First-principles data

We ran r2SCAN on Sr3Sc2MoO9 (C2/m) (remark: has imaginary modes) and found that its most imaginary phonon frequency is -49 cm-1 and its highest phonon frequency is 820 cm-1.

We ran r2SCAN on Ba2RuIrO6 (R-3m) (remark: has imaginary modes) and found that its most imaginary phonon frequency is -62 cm-1.

We ran r2SCAN on BaCaTaN3 (Cmcm) (remark: has imaginary modes) and found that its most imaginary phonon frequency is -77 cm-1, its highest phonon frequency is 834 cm-1 and its highest longitudinal phonon frequency at gamma is 832 cm-1.

When Sr5Al3F19 (I4/m) is calculated with r2SCAN (remark: has imaginary modes), the most imaginary phonon frequency is -70 cm-1, the highest phonon frequency is 747 cm-1 and the highest longitudinal phonon frequency at gamma is 739 cm-1.

We ran r2SCAN on La8MgAl7O24 (Pm-3m) (remark: has imaginary modes) and found that its most imaginary phonon frequency is -118 cm-1.

We ran r2SCAN on La2ZrN2Te2 (I4/mmm) (remark: has imaginary modes) and found that its most imaginary phonon frequency is -171 cm-1, its highest phonon frequency is 758 cm-1 and its highest longitudinal phonon frequency at gamma is 550 cm-1.

When tin disulfide (SnS2) (R-3m) is calculated with r2SCAN+rVV10 (remark: has imaginary modes), the most imaginary phonon frequency is -16 cm-1, the highest phonon frequency is 364 cm-1 and the highest longitudinal phonon frequency at gamma is 362 cm-1.

When SrSnTe2 (P4/mmm) is calculated with r2SCAN+rVV10 (remark: has imaginary modes), the most imaginary phonon frequency is -66 cm-1, the highest phonon frequency is 158 cm-1 and the highest longitudinal phonon frequency at gamma is 158 cm-1.